First-principles data

According to r²SCAN, Na$_{2}$HgS$_{2}$ (I4/mmm, tetragonal) (at the lattice parameters of Na$_{2}$HgSe$_{2}$) has a nearest-neighbor distance averaged over all atoms of 2.610 angstrom and an avg. 1NN shell distance (S site) of 2.332 angstrom.
According to r²SCAN, In$_{3}$GaP$_{4}$ (P$\bar{4}$m2, tetragonal) (at the lattice parameters of In$_{3}$GaAs$_{4}$) has a nearest-neighbor distance averaged over all atoms of 2.582 angstrom and a P-site bond length averaged over the 4 nearest neighbours of 2.599 angstrom.
At the HSE06 level, Cs$_{2}$MoOF$_{5}$ (I4mm, tetragonal) ((001) plane strained biaxially by -3.6%, remaining dimensions unchanged) shows a nearest-neighbor distance averaged over all atoms of 2.169 angstrom, a d$_{min}$(Mo–first shell) of 1.688 angstrom and a largest Mo–ligand distance in the first coordination shell of 1.688 angstrom.
According to r²SCAN, Sn$_{2}$Ge$_{2}$STe$_{3}$ (R3m, rhombohedral) ((0001) plane strained biaxially by +3%, remaining dimensions unchanged) has a nearest-neighbor distance averaged over all atoms of 2.885 angstrom, a d$_{min}$(Sn–first shell) of 2.775 angstrom and a largest Sn–ligand distance in the first coordination shell of 3.517 angstrom.
According to r²SCAN, Cu3Sn (P63/mmc) (+1.5% shear strain between [1-100] and [11-20]) has a nearest-neighbor distance averaged over all atoms of 2.607 angstrom, a d$_{min}$(Sn–first shell) of 2.719 angstrom and a largest Sn–ligand distance in the first coordination shell of 2.788 angstrom.
According to PBEsol, SrSnZnSb$_{2}$ (Cmc2$_{1}$, orthorhombic) (at the lattice parameters of BaSnZnSb$_{2}$) has a nearest-neighbor distance averaged over all atoms of 2.950 angstrom and a Sr-site bond length averaged over the 11 nearest neighbours of 3.643 angstrom.
According to r²SCAN, MgP$_{2}$ (I4$_{1}$22, tetragonal) (at the lattice parameters of MgAs$_{2}$) has a nearest-neighbor distance averaged over all atoms of 2.388 angstrom and a P-site bond length averaged over the 4 nearest neighbours of 2.467 angstrom.
According to r²SCAN, In$_{2}$AlGaSe$_{4}$ (I$\bar{4}$2m, tetragonal) (at the lattice parameters of In$_{2}$AlGaTe$_{4}$) has a nearest-neighbor distance averaged over all atoms of 2.694 angstrom and a Se-site bond length averaged over the 2 nearest neighbours of 2.471 angstrom.
According to r²SCAN, In$_{3}$AlNSb$_{3}$ (Amm2, orthorhombic) (sheared by +1.5% between the [010] and [001] axes) has a nearest-neighbor distance averaged over all atoms of 2.426 angstrom, a d$_{min}$(In–first shell) of 2.215 angstrom and a largest In–ligand distance in the first coordination shell of 2.392 angstrom.
At the r²SCAN level, Ca2V2O7 (P-1) (+3% uniaxial strain along [010], other dimensions held) shows a nearest-neighbor distance averaged over all atoms of 1.830 angstrom, a d$_{min}$(V–first shell) of 1.663 angstrom and a largest V–ligand distance in the first coordination shell of 2.066 angstrom.
At the r²SCAN level, Ge$_{2}$SiC (P$\bar{4}$m2, tetragonal) (uniaxially strained by +2.25% along [110], zero transverse strain) shows a nearest-neighbor distance averaged over all atoms of 2.166 angstrom, a d$_{min}$(C–first shell) of 2.110 angstrom and a largest C–ligand distance in the first coordination shell of 2.110 angstrom.
According to PBEsol, Pb$_{2}$SnSe$_{3}$ (Pmmn, orthorhombic) (at the lattice parameters of Pb$_{2}$SnS$_{3}$) has a nearest-neighbor distance averaged over all atoms of 2.901 angstrom and a Se-site bond length averaged over the 6 nearest neighbours of 2.927 angstrom.
According to r²SCAN, Pt2InSn (P4/mmm) (on the lattice of Rh2InSn) has a nearest-neighbor distance averaged over all atoms of 2.797 angstrom and a Pt-site bond length averaged over the 12 nearest neighbours of 2.893 angstrom.
According to PBEsol, Sn$_{2}$Cd$_{2}$Se$_{3}$Te (Pm, monoclinic) (at the lattice parameters of Zn$_{2}$Cd$_{2}$Se$_{3}$Te) has a nearest-neighbor distance averaged over all atoms of 2.866 angstrom and a Sn-site bond length averaged over the 4 nearest neighbours of 2.981 angstrom.
At the r²SCAN level, Ta3Mg (P4/mmm) (on the lattice of Ta3In) shows a nearest-neighbor distance averaged over all atoms of 2.867 angstrom and a Mg-site bond length averaged over the 14 nearest neighbours of 3.133 angstrom.
At the PBEsol level, YTiAu$_{2}$Ge$_{2}$ (P3m1, trigonal) (at the lattice parameters of YScAu$_{2}$Ge$_{2}$) shows a nearest-neighbor distance averaged over all atoms of 2.682 angstrom and a Ti-site bond length averaged over the 14 nearest neighbours of 3.060 angstrom.
According to r²SCAN, BaCd$_{3}$Te$_{4}$ (P4/mmm, tetragonal) (at the lattice parameters of BaCa$_{3}$Te$_{4}$) has a nearest-neighbor distance averaged over all atoms of 3.046 angstrom and a Cd-site bond length averaged over the 6 nearest neighbours of 3.256 angstrom.
According to r²SCAN, Hg6STe5 (C222) (on the lattice of Cd6STe5) has a nearest-neighbor distance averaged over all atoms of 2.727 angstrom and a Hg-site bond length averaged over the 4 nearest neighbours of 2.793 angstrom.
At the r2SCAN+D3(BJ) level, BiPS2I2 (Pm) (on the lattice of BiPSe2I2) shows a nearest-neighbor distance averaged over all atoms of 2.602 angstrom and an avg. 1NN shell distance (S site) of 2.417 angstrom.
At the r²SCAN level, Nb2Pt (I4/mcm) (on the lattice of Nb2Co) shows a nearest-neighbor distance averaged over all atoms of 2.548 angstrom and a Pt-site bond length averaged over the 10 nearest neighbours of 2.605 angstrom.
According to r2SCAN+D3(BJ), Te2O3F2 (P-1) (+2% biaxial strain in the (001) plane, other dimensions held) has a nearest-neighbor distance averaged over all atoms of 1.913 angstrom, a d$_{min}$(O–first shell) of 1.882 angstrom and a largest O–ligand distance in the first coordination shell of 2.131 angstrom.
According to r²SCAN, Ta$_{2}$MoIr (Fm$\bar{3}$m, cubic) (at the lattice parameters of Ta$_{2}$NbIr) has a nearest-neighbor distance averaged over all atoms of 2.787 angstrom and a Mo-site bond length averaged over the 8 nearest neighbours of 2.787 angstrom.
According to r²SCAN, Zr$_{6}$AlC (R$\bar{3}$, rhombohedral) (at the lattice parameters of Zr$_{6}$AlO) has a nearest-neighbor distance averaged over all atoms of 2.356 angstrom and a C-site bond length averaged over the 6 nearest neighbours of 2.248 angstrom.
According to r2SCAN+D3(BJ), In₂SSeTe (P2₁/m) (same cell size and shape as Sb₂SSeTe) has a nearest-neighbor distance averaged over all atoms of 2.635 angstrom and an avg. 1NN shell distance (In site) of 2.841 angstrom.
According to r2SCAN+rVV10, ReNiPdSe$_{6}$ (P312, trigonal) (at the lattice parameters of MnNiPdSe$_{6}$) has a nearest-neighbor distance averaged over all atoms of 2.445 angstrom and a Re-site bond length averaged over the 6 nearest neighbours of 2.474 angstrom.
At the r²SCAN level, Nb$_{5}$Zn (P$\bar{6}$2m, hexagonal) (at the lattice parameters of Zr$_{5}$Zn) shows a nearest-neighbor distance averaged over all atoms of 3.097 angstrom and a Nb-site bond length averaged over the 12 nearest neighbours of 3.134 angstrom.
At the r²SCAN level, BaGeAs$_{2}$O$_{8}$ (C2/m, monoclinic) (-2% (001) biaxial strain) (remark: doubtful: two programs disagree under PBEsol) shows a nearest-neighbor distance averaged over all atoms of 1.781 angstrom.
According to r²SCAN, rhombohedral lanthanum ferrite (uniaxially strained by -3% along [0001], zero transverse strain) has a nearest-neighbor distance averaged over all atoms of 2.074 angstrom, a d$_{min}$(Fe–first shell) of 1.990 angstrom and a largest Fe–ligand distance in the first coordination shell of 1.990 angstrom.
At the r²SCAN level, germanium ditelluride (P$\bar{3}$m1, trigonal) (at the lattice parameters of PtTe$_{2}$) shows a nearest-neighbor distance averaged over all atoms of 2.854 angstrom and a Ge-site bond length averaged over the 6 nearest neighbours of 2.854 angstrom.
According to r2SCAN+rVV10, ZrTaSe2Te2 (P3m1) (on the lattice of ZrPtSe2Te2) has a nearest-neighbor distance averaged over all atoms of 2.724 angstrom and a Ta-site bond length averaged over the 6 nearest neighbours of 2.733 angstrom.
At the r²SCAN level, Li$_{2}$H$_{4}$O$_{2}$BrI (Pmm2, orthorhombic) (uniaxially strained by +1% along [001], zero transverse strain) shows a nearest-neighbor distance averaged over all atoms of 1.507 angstrom, a d$_{min}$(Li–first shell) of 2.037 angstrom and a largest Li–ligand distance in the first coordination shell of 2.055 angstrom.
At the r²SCAN level, Al3P2As (P3m1) (+1.5% uniaxial strain along [1-100], other dimensions held) shows a nearest-neighbor distance averaged over all atoms of 2.389 angstrom, a d$_{min}$(Al–first shell) of 2.375 angstrom and a largest Al–ligand distance in the first coordination shell of 2.460 angstrom.